First-principles data

Cu3CdSn2O6 (space group P4mm) / vdW-DF-cx (remark: doubtful: it includes the strain energy of another functional's geometry) / formation energy: -0.95 eV/atom
RhPdBi intermetallic (space group P4/nmm) / DFT-HSE06 (remark: doubtful: the cell is unstable against strain in DFT) / C11: 167.1 GPa / C12: 106.7 GPa / C13: 102.1 GPa / C33: 214.3 GPa / C44: -40.44 GPa
BaCdLaSrTe4 (space group Imma), ordered Imma structure with 50% unlike-atom pairs / r²SCAN+SOC (remark: doubtful: the average over energy may be far from the value at the Fermi level itself, and can even change the other way) / DOS near EF (about ±0.4 eV): 0.464 states/eV per atom
Ag2CuAu9 (space group C2/m) / DFT-r2SCAN / minimum first-shell distance around Ag: 2.882 angstrom / longest Ag bond length in the first coordination shell: 2.912 angstrom
ClCoTe (space group P-1), keeping the CoSeCl lattice / MS-B86bl / calculated minimum vertical band gap: 1.093 eV
Sc4As2SbSe (space group P2/m) / DFT-PBEsol / DOS near EF (about ±0.2 eV): 0.292 states/eV per atom
TiAgGa intermetallic (space group P6_3/mmc), +1% biaxial strain parallel to (0001) / SevenNet-0 (machine-learned potential) / volume per atom: 17.0 Å3/atom
CdMn2SSe2 (space group Imm2) / PBEsol+SOC (remark: not the ground state) / max. atomic spin moment ms: 4.323 Bohr magnetons / largest orbital moment magnitude on any atom: 0.008 Bohr magnetons
rubidium erbium sulfide RbErS2 (space group P6_3/mmc) / DFT-HSE06 / calculated band-gap energy: 3.22 eV
Ga4InPSb4 (space group I-4) / DFT-r2SCAN / hole effective mass (harmonic mean over directions): 0.079 m0
Mg2HfBiO6 (space group R3) / DFT-r2SCAN / volume per atom: 11.9 Å3/atom
magnesium zirconium lead oxide Mg2ZrPbO6 (space group R3), +3% biaxial strain parallel to (0001) / DFT-r2SCAN (remark: doubtful) / hole effective mass (harmonic mean over directions): 1.317 m0